First-principles data

We ran r2SCAN meta-GGA on the V4MoMn5 (110) surface in P4/mmm (6.0 Å thick film) (remark: doubtful) and found that its DOS within ~0.2 eV of EF is 0.903 states/eV per atom, its spin polarization near the Fermi level is -11.50 % and its maximum local spin moment is 3.221 Bohr magnetons.
When the neutral Ti vacancy in Ba3Ti2SnO9 in Cmm2 (supercell size: 30 atoms) is calculated with HSE06 hybrid DFT, the calculated largest eigenvalue gap in the neighborhood of the Fermi level is 2.376 eV, the calculated highest occupied to lowest unoccupied eigenvalue gap is 1.204 eV, the net spin magnetization integrated over the cell is 4 Bohr magnetons and the maximum local spin moment is 0.763 Bohr magnetons.
When a Hf-on-Ca substitution in Ca3InO in Pm-3m (on 1 of 21 sublattice sites) is calculated with r2SCAN+SOC, the DOS within ~0.4 eV of EF is 0.448 states/eV per atom.
When YScSb2 in P-3m1 is calculated with DFT (PBEsol) (remark: doubtful), the DOS within ~0.4 eV of EF is 0.246 states/eV per atom.
We ran DFT (PBEsol) on neutral W on the Mg site in Mg2WPd9 in P4/mmm (supercell size: 48 atoms) and found that its DOS within ~0.4 eV of EF is 0.536 states/eV per atom.
We ran r2SCAN meta-GGA on Hf3TiZr8N4 in C2/m and found that its calculated energy gap is 0.00 eV.
We ran r2SCAN+SOC on a Cl-on-S substitution (site 2 of 2) in Sc4CS3 in I4/mmm (on 1 of 12 sublattice sites) (remark: doubtful: it includes the strain energy of another functional's geometry) and found that its ΔE_sub is 1.56 eV.
We ran r2SCAN+SOC on the neutral Si vacancy in V6WSi in Pm-3 (relative to the pure elements, supercell of 32 atoms) and found that its defect formation enthalpy ΔHf is 5.32 eV.
We ran vdW-DF-cx on neutral Zr on the Zn site in HfZrMoZn in P4mm (relative to the pure elements, supercell of 32 atoms) (remark: doubtful: it includes the strain energy of another functional's geometry) and found that its defect formation enthalpy ΔHf is 1.18 eV.
When a Ta-on-Sc substitution in Sc2Rh5B2Ge in P4/mbm (on 1 of 8 sublattice sites) is calculated with DFT (PBEsol), the DOS within ~0.4 eV of EF is 0.315 states/eV per atom.
When neutral Ge on the Sn site (site 4 of 5) in Sn5Ge2Si5 in P3m1 (relative to the pure elements, supercell of 36 atoms) is calculated with r2SCAN-L (remark: doubtful: it includes the strain energy of another functional's geometry), the defect formation enthalpy ΔHf is -0.17 eV.
When a (100)-cut slab of ScRhPtIn (film thickness ~11 Å) is calculated with BEEF-vdW, the electron work function is 4.13 eV.
We ran DFT-LDA on the K2NiF4-type dicalcium silicate (100) surface in I4/mmm (5.3 Å thick film) and found that its VBM depth below vacuum is 3.99 eV.
We ran r2SCAN meta-GGA on a (010)-cut slab of Fe2P2O7 (ferrous pyrophosphate) (roughly 12 Å in thickness, outermost Fe sites occupied by Cr) and found that its EA is 3.07 eV.
We ran AM05 on Li substituting for Zn in Sr4Zn in I4/mmm (1 in 5) and found that its ΔE_sub is 0.00 eV.
We ran HSEsol on the (10-10) surface of ScV2B6 in P6/mmm (9.1 Å film) and found that its calculated energy gap is 0.00 eV.